Computed values

When HF with CC(F)(F)C(=O)O, 180 °C, 10000 Pa is calculated with B3LYP-D3(BJ) (remark: the pressure is the additive's, beside 1,000 Pa of HF), the saddle-point energy on oxide with the helper molecule is 0.24 eV.